## bilayer of BiTeBr (Te-Bi-Br from the bottom) on BiTeBr (Br-Bi-Te from the bottom) midway between AcB CbA and AcB AcB stacking, stacking sequence read from the bottom up, capital letters denote anions
LDA results
remark: not checked against measurements
relative stacking energy, referenced to AcB CbA: 12.13 meV per unit cell
perpendicular distance between facing atomic planes of neighbouring layers: 3.133 Å

## bilayer of SnSSe (S-Sn-Se from the bottom) on SnSSe (Se-Sn-S from the bottom) with its upper layer shifted 1/6 of the cell's long diagonal from AcB BaC stacking, sites lettered from the bottom, anions in capitals, AcB CbA is at 1/3
r2SCAN+rVV10 results
remark: not checked against measurements
relative stacking energy, referenced to AcB CbA: 45.02 meV per unit cell
perpendicular distance between facing atomic planes of neighbouring layers: 3.491 Å